DFT results

Ge3SiS8 (P-42m) was studied in HSE, where its calculated direct gap Eg^dir equals 2.39 eV and its calculated band gap in the presence of spin-orbit coupling equals 2.19 eV.
Bi3IrMg3Pt2 (P3m1) was studied in r2SCAN+rVV10, where its compression modulus equals 97 GPa.
AlBeP3Sn (Imm2) was studied in r²SCAN, where its ρ equals 3.37 g/cm^3, its decomposition energy (negative if stable) equals 63 meV per atom and its energy of cohesion equals 3.85 eV per atom.
Within r²SCAN, As2CdMgZn (I4_1/acd) is found to have a calculated direct gap Eg^dir of 0.90 eV.
Cu4Gd4La4O20TiZr (P-1) was studied in r2SCAN+U, where its highest magnetic moment on any atom equals 6.84 Bohr magnetons, its magnetization equals 0.00 T and its min(E_non-FM) − EFM equals -76 meV per magnetic atom.
Within r²SCAN, Be4Cu3GaNi2 (P4/mmm) is found to have a ρ of 6.91 g/cm^3, a decomposition energy (negative if stable) of 41 meV per atom, an energy of cohesion of 4.13 eV per atom and a density of states at the Fermi energy of 0.38 per eV per atom.
Within HSE, AlLaN2 (Pna2_1) is found to have a calculated direct gap Eg^dir of 2.98 eV and a calculated band gap in the presence of spin-orbit coupling of 2.87 eV.
Si2Te3 (C2/m) (temperature: 900, bands: hse06, carriers: electrons, doping: 19) was studied in AMSET without the carriers' screening of phonons (r2SCAN's bands fitted to HSE06's, with spin-orbit coupling), where its electron mobility at 900 K (AMSET) equals 8 cm²/(V s), its AMSET electron mobility along the second-best axis at 900 K equals 3 cm²/(V s), its polar optical phonon (POP) fraction of intrinsic electron scattering at 900 K equals 88 %, its electron POP scattering rate at 900 K (undoped crystal) equals 174.7 per ps, its μn from AMSET at 900 K and 10¹⁹ electrons/cm³ equals 6 cm²/(V s) and its σ (AMSET, ne = 10¹⁹ cm⁻³, T = 900 K) equals 10 S/cm.
Within HSE, NiAs-type BaO is found to have a calculated direct gap Eg^dir of 3.84 eV. As measured, BaO (NaCl type, Fm-3m) has a smallest direct gap of 3.98 eV (single crystal, 2 K, direct gap at X point).
Ba7Bi8O24 (0001) (R32) was studied in r2SCAN+rVV10 (remark: perhaps lowered by a distortion), where its surface energy γ equals 0.83 J m⁻².
Sc7As3Se6 (P4/mmm) (temperature: 300) was studied in Boltzmann equation in r2SCAN (remark: without scattering by electrons), where its mean phonon thermal conductivity at 300 K calculated with the r2SCAN functional equals 6.68 W/(m·K), its lowest directional κL at 300 K (r2SCAN, phonon BTE) equals 5.74 W/(m·K) and its κph anisotropy ratio (max/min, 300 K, r2SCAN-BTE) equals 1.49.
BaFInSb (P4/nmm) was studied in r2SCAN+rVV10, where its ρ equals 6.11 g/cm^3, its decomposition energy (negative if stable) equals 92 meV per atom, its energy of cohesion equals 4.04 eV per atom and its density of states at the Fermi energy equals 0.22 per eV per atom.
ScFe (Pm-3m) (double counting: fixed, bands: r2scan, kelvin: 600) was studied in r2SCAN+DMFT at 600 K with a fixed double counting, paramagnetic, with an assumed rate for phonons (remark: with mostly assumed scattering), where its DMFT-calculated specific electrical resistance at 600 K equals 34 μΩ-cm.
Within G0W0@r2SCAN, GeIr4Si3 (Pm) (start: r²SCAN) is found to have a G0W0 electron lifetime at 2 eV of 10.0 fs, an electron IMFP at 2 eV (G0W0) of 4.9 nm, a τh at 2 eV (G₀W₀) of 4.3 fs, a hole IMFP at 2 eV (G0W0) of 1.2 nm and an electron IMFP at 5 eV (G0W0) of 2.0 nm.
Within r2SCAN+U, La2O6TiV (P2_1/c) is found to have a modulus of rigidity of 82 GPa and an elastic modulus (E) of 212 GPa.
Within Boltzmann equation in r2SCAN, with Pb's mass set to 118.7, O6PbTa2 (C2/c) (temperature: 300, mass of: Pb, mass: 118.7) is found to have an orientation-averaged phonon thermal conductivity at 300 K from the Boltzmann transport equation using r²SCAN and a modified mass for one element of 4.62 W/(m·K), a largest principal value of the r2SCAN BTE lattice thermal conductivity tensor at 300 K with the mass of one element artificially altered of 5.83 W/(m·K), a minimum over directions of the lattice thermal conductivity κl at 300 K from r2SCAN Boltzmann transport with mass substitution on one element of 3.51 W/(m·K), a ratio of maximum to minimum directional lattice thermal conductivity at 300 K from the Boltzmann transport equation with r2SCAN and an altered atomic mass for one element of 1.66, a mean phonon thermal conductivity of the isotopically pure crystal at 300 K from the Boltzmann transport equation in r2SCAN, with the mass of one element altered of 4.63 W/(m·K) and a mean fractional linewidth ⟨Γ/ω⟩ at T = 300 K from the phonon BTE (r2SCAN, one element assigned a different mass) of 2.11 %.
α-OPb (001) (P4/nmm) was studied in r2SCAN+rVV10, where its surface energy γ equals 0.20 J m⁻².
shandite-type Pb2Pd3S2 was studied in r²SCAN, where its formation energy from the elements equals -0.48 eV per atom.
Within phonons at Γ and the response to a field (r2SCAN), BaNbSe4Ta (Pbcm) (temperature: 600, bands: hse06, carriers: holes, doping: 19) is found to have a static relative permittivity supplied to AMSET of 14.8 and an effective polar phonon energy of 15 meV.
CaCd2Sb2 (P-3m1) was studied in r2SCAN+rVV10, where its calculated bandgap equals 0.56 eV.
As2MgZn (Pca2_1) (start: r²SCAN, carriers: holes) was studied in G0W0@r2SCAN, where its single-shot GW effective mass of holes in the lightest direction equals 0.18 m_e, its G₀W₀ quasiparticle hole mass in the direction of largest mass equals 0.62 m_e, its assured G0W0 hole DOS effective mass equals 0.38 m_e, its G0W0 Fermi surface complexity factor for holes equals 1.2 and its assured Nv*K* for holes from single-shot GW equals 1.2.
Within an independent-particle absorption spectrum (r2SCAN, shifted to HSE06's gap), As4BrCl4Ga4Ge2H5 (P3m1) is found to have a calculated offset of the absorption edge above Eg of 0.23 eV, a birefringence (λ = 589 nm) of 0.676 and a refractive index at 589 nm of 2.62.
Within r2SCAN+U, Ag4Mn3O8 (R32) is found to have a formation energy from the elements of -1.19 eV per atom.
Within r²SCAN, Bi2O2Te (Amm2) is found to have a ρ of 8.61 g/cm^3, a decomposition energy (negative if stable) of 56 meV per atom and an energy of cohesion of 3.40 eV per atom.
Ge3Zr (Cmcm) was studied in r²SCAN, where its V/N equals 18.4 Å^3/atom.
Within r²SCAN, Al2Ge2SrZn2 (R-3m) is found to have a V/N of 20.9 Å^3/atom.
The (100) surface of CaIrSi3 (I4mm) was studied in r²SCAN, where its electron work function equals 4.09 eV.
Ga5As5H5IBr4 (Cm) was studied in r2SCAN+rVV10, where its formation energy from the elements equals -0.40 eV per atom.
Within AMSET (on r2SCAN's bands), AsCdGaS (R3m) (wavelength: 530, thickness: 600, diameter: 10, bias: 0.5, gap: G0W0, bands: semilocal) is found to have a μn (photodiode) of 1694.0 cm²/(V s) and a hole mobility in the photodiode of 212.3 cm²/(V s).
Within r2SCAN+DMFT at 600 K with a fixed double counting, paramagnetic, with an assumed rate for phonons, antiperovskite HgMn3N (double counting: fixed, bands: r2scan, kelvin: 600) is found to have a DMFT-calculated specific electrical resistance at 600 K of 231 μΩ-cm and a S(600 K) from paramagnetic DMFT of -1 uV/K.
Within r²SCAN, MgS4Sn2 (Fd-3m) is found to have a compression modulus of 56 GPa.
Within r²SCAN, BPd2 (110) (Pnnm) is found to have a surface energy γ of 1.46 J m⁻².